harmonic transition-state theory on r²SCAN+rVV10//rev-vdW-DF2 gives the conversion of surface-bound HCOOH to surface-bound CHOH and one O adatom on Rh(111) with acac preadsorbed at an areal density of 1.3 nm⁻² (1.57 nm² cell, acac: acetylacetonate) (remark: the same calculation in rev-vdW-DF2 missed its lab check on clean surfaces' barriers; the barrier may be too high, as the path starts above the reactants' lowest state; the slab's lower magnetic state isn't used) a log10 of the forward rate constant in s⁻¹ (200 °C) of 0.8, a log10 of the forward rate constant in s⁻¹ (300 °C) of 2.8, a log10 of the forward rate constant in s⁻¹ (400 °C) of 4.2 and a log10 of the backward rate constant in s⁻¹ (300 °C, per site at unit coverages) of 2.8.

harmonic transition-state theory on r²SCAN+rVV10//rev-vdW-DF2 gives the reaction MoCp(CO)2(NO)* → Mo(cyclo[CCHCHCHCH])(CO)2(NO)* + H* on Mo(321) precovered with 10.8 O per nm² (supercell area of 1.67 nm²) (remark: the same calculation in rev-vdW-DF2 missed its lab check on clean surfaces' barriers; the barrier may be too high, as the path starts above the reactants' lowest state; may be too fast, as any rise to the separated fragments isn't counted) a log10 of the forward rate constant in s⁻¹ (200 °C) of -7.6, a log10 of the forward rate constant in s⁻¹ (300 °C) of -4.1, a log10 of the forward rate constant in s⁻¹ (400 °C) of -1.5 and a log10 of the reaction probability per collision from the gas (300 °C, if the layer doesn't block it) of 0.0.

harmonic transition-state theory on rev-vdW-DF2 gives the O-transfer step from adsorbed CHCHO to the Ir(100) surface, CHCHO* → C₂H₂* + O* (remark: this method missed its lab check on barriers) a log10 of the forward rate constant in s⁻¹ (200 °C) of 3.9, a log10 of the forward rate constant in s⁻¹ (300 °C) of 5.5, a log10 of the forward rate constant in s⁻¹ (400 °C) of 6.6 and a log10 of the backward rate constant in s⁻¹ (300 °C, per site at unit coverages) of 1.1.

harmonic transition-state theory on rev-vdW-DF2 predicts that decomposition of surface-bound Ru(cyclo-CH₂CHCHCHCHCH)(C₆H₆) to adsorbed Ru(C₆H₆) and adsorbed cyclo-CH₂CHCHCHCHCH on ruthenium (0001) (remark: this method missed its lab check on barriers; an adsorbate's ring lies on the surface, and has nearly left its metal; the barrier may be far too high, as the path may not begin at the reactant's lowest pose) has a log10 of the forward rate constant in s⁻¹ (200 °C) of 3.5, a log10 of the forward rate constant in s⁻¹ (300 °C) of 5.4 and a log10 of the forward rate constant in s⁻¹ (400 °C) of 6.8.